SnNb2MoS8 (P3m1), Bi substituting for Nb (site 2 of 2), 1 in 6; rVV10 (remark: doubtful); M_tot per cell 0.812 Bohr magnetons
Cs4SSe (R-3m), Cl substituting for S, 1 in 4; PBEsol (remark: doubtful: the moment doesn't fit the electron count, so bands are partly filled on this k-mesh); M_tot per cell 0.750 Bohr magnetons; maximum site-projected spin moment 0.013 Bohr magnetons
scheelite-type calcium molybdate (I41/a, no. 88), Hf_Ca center, substitution level 1/4; r2SCAN+rVV10; M_tot per cell 2 Bohr magnetons
rutile TiO2 (P42/mnm), Ca substituting for Ti, 1 in 16; PBEsol (remark: doubtful: the moment doesn't fit the electron count, so bands are partly filled on this k-mesh); M_tot per cell 0.872 Bohr magnetons; maximum site-projected spin moment 0.064 Bohr magnetons
gallium(II) sulfide (GaS) (R-3m, no. 166), Ti_Ga center, x_Ti = 12.5%; r2SCAN+D3(BJ); M_tot per cell 1 Bohr magnetons; maximum site-projected spin moment 0.733 Bohr magnetons
In2TeSe (P-6m2, no. 187), As_Te center, x_As = 12.5%; HSE06+D3(BJ) (remark: doubtful); M_tot per cell 0.500 Bohr magnetons; maximum site-projected spin moment 0.093 Bohr magnetons
Ga3Al2P2As3 (Cm, no. 8), Al_As× center (next to 3 Al and 1 Ga), 30-site supercell; PBEsol (remark: doubtful: the moment doesn't fit the electron count, so bands are partly filled on this k-mesh); M_tot per cell 0.740 Bohr magnetons; maximum site-projected spin moment 0.099 Bohr magnetons
magnesium tetraphosphide (MgP4) (P21/c, no. 14), Sn_P center (4-fold site), substitution level 1/32; MS0; M_tot per cell 1 Bohr magnetons; maximum site-projected spin moment 0.318 Bohr magnetons
NpS2 (P4/nmm), Sb substituting for S (5-fold site), 12.5% Sb; HSE06; M_tot per cell 12.86 Bohr magnetons; maximum site-projected spin moment 3.072 Bohr magnetons
Ba6S5Te (C2/m), Sb substituting for Te, 1 in 4; r2SCAN+D3(BJ)-ATM; M_tot per cell 1 Bohr magnetons; maximum site-projected spin moment 0.594 Bohr magnetons
GaAl3N4 (I-42m, no. 121), Vac_Al× center (site 1 of 2), 40-site supercell; r2SCAN; M_tot per cell 3 Bohr magnetons; maximum site-projected spin moment 0.532 Bohr magnetons
Co4Pt5 (I4/mmm, no. 139), Au_Pt center (next to 8 Co and 4 Pt), substitution level 1/15; PBEsol (remark: doubtful); M_tot per cell 27.98 Bohr magnetons
Mg2Cd2SeTe3 (R3m), V substituting for Cd (next to 4 Te), 1 in 8; PBEsol (remark: doubtful: the moment doesn't fit the electron count, so bands are partly filled on this k-mesh); M_tot per cell 2.841 Bohr magnetons; maximum site-projected spin moment 2.432 Bohr magnetons
Li2CdSiO4 (Pmn21, no. 31), B_Si center, substitution level 1/4; PBEsol; M_tot per cell 1 Bohr magnetons; maximum site-projected spin moment 0.224 Bohr magnetons
phenacite-type germanium nitride, Mg_Ge center, substitution level 1/12; r2SCAN; M_tot per cell 2 Bohr magnetons; maximum site-projected spin moment 0.558 Bohr magnetons
CaAgF4 (C2/c, no. 15), F_i× center, 24-site supercell; r2SCAN; M_tot per cell 1 Bohr magnetons; maximum site-projected spin moment 0.592 Bohr magnetons